At the HSEsol level, wurtzite GaN (lattice parameters set to AlN values) shows a calculated smallest direct gap of 3.713 eV. When unstrained GaN (wurtzite, P63mc) is measured, the band gap is 3.4 eV (at Γ).
According to r2SCAN, Sn3Ge3N8 in R3, No. 146 has a calculated smallest direct gap of 0.809 eV.
According to PBEsol, ScInO3 in P63/mmc, No. 194 (at 4.5 GPa) has a calculated smallest direct gap of 2.510 eV.
At the rSCAN level, a sheet of MoSe2 (+2.4% uniaxial strain in its plane, at right angles to a shortest lattice vector) shows a calculated smallest direct gap of 1.423 eV.
At the PBE0@PBE level, Ge5Si11 in Pm, No. 6 (+1% equibiaxial strain in (001), other strain components zero) shows a calculated smallest direct gap of 1.777 eV.
At the PBEsol0 level, NaLiTa2O6 in R32, No. 155 shows a calculated smallest direct gap of 5.198 eV.
At the r2SCAN level, LiBaAs in P-6m2, No. 187 shows a calculated smallest direct gap of 0.957 eV.
At the GFN1-xTB (tight binding) level, Ge3Si5 in Cmm2, No. 35 (at 2 GPa) shows a calculated smallest direct gap of 0.203 eV.
At the HSE06@PBE level, InGa2AlO6 in R3, No. 146 shows a calculated smallest direct gap of 4.052 eV.
At the HSE06 level, a two-dimensional (2D) nanosheet of GeSb2Te4 (uniaxially strained by +1% along a shortest lattice vector) shows a calculated smallest direct gap of 0.672 eV.
At the GW (G₀W₀@PBE) level, zinc-blende InP shows a calculated smallest direct gap of 1.029 eV. Measurements on it find a band gap of 1.35 eV (sphalerite, at Γ).
According to GFN1-xTB (tight binding), a two-dimensional (2D) nanosheet of WS2 (uniaxially strained by +0.5% along a shortest lattice vector) has a calculated smallest direct gap of 2.125 eV.